Simulation summary

Q: What does HSE06 with r²SCAN's spin-orbit shift give for PtSeS on MoSe2?
A: The computed Eg(bottom layer) is 1.79 eV and the computed Eg(top layer) is 2.11 eV.

Q: What does r²SCAN+rVV10 give for Nb₂O₅(110) (B-type pentoxide structure) with a Ni(001) overlayer?
A: The interfacial separation is 1.53 Å.

Q: What does HSE06 with r²SCAN's spin-orbit shift give for SiH on BiTeBr?
A: The computed Eg(top layer) is 2.91 eV.

Task: estimate the r²SCAN with HSE06 band edges result for La₃Au/a-ZrO₂ (remark: a learned potential made the glass; doubtful).
Answer: p-SBH 4.35 eV